tetragonal zircon VBiO<sub>4</sub>, (110)-oriented surface, 7.7 Å slab | HSEsol | ionization potential (IP) 8.38 eV
Al<sub>3</sub>In<sub>2</sub>P<sub>5</sub> (space group Imm2), (100)-oriented surface, 8.0 Å slab | RPBE+D3(BJ) | ionization potential (IP) 5.57 eV
Al<sub>2</sub>InAs<sub>3</sub> (space group Imm2), (010)-oriented surface, 12.4 Å slab | PBEsol+D3(BJ) | ionization potential (IP) 5.16 eV
monoclinic MgCdCl2Br2 (space group Cm), 2D form, 3-layer slab | HSE06 hybrid DFT (remark: doubtful) | ionization potential (IP) 8.05 eV
LaTaO4 (space group Cmc21), (010) surface, 22.0 Å film | DFT (PBEsol) | ionization potential (IP) 6.31 eV
MgSiO<sub>3</sub> (space group C2/m), (100)-oriented surface, 20.7 Å slab | revPBE+D3(BJ) | ionization potential (IP) 6.42 eV
Al<sub>2</sub>SeS, neutral Al on the Se site in a sheet, supercell size: 36 atoms | HSE03 (remark: doubtful) | ionization potential (IP) 4.85 eV
GaAlP2 (space group P3m1), (11-20) surface, 9.6 Å film | DFT-LDA | ionization potential (IP) 5.77 eV
GaInSe<sub>2</sub>, Pb-on-In substitution in a sheet, site fraction 1/9 | r2SCAN meta-GGA (remark: doubtful) | ionization potential (IP) 4.93 eV
Al<sub>2</sub>CaSi<sub>2</sub>, (11-20) film, thickness ≈ 8 Å, Sr substituted for the outermost Ca | HSE06 hybrid DFT | ionization potential (IP) 3.64 eV
In<sub>3</sub>PAs<sub>2</sub> (space group P3m1), (11-20)-oriented surface, 8.6 Å slab | DFT-LDA | ionization potential (IP) 5.17 eV
AlGa<sub>2</sub>As<sub>3</sub> (space group P3m1), (11-20)-oriented surface, 8.1 Å slab | DFT (PBE) | ionization potential (IP) 5.11 eV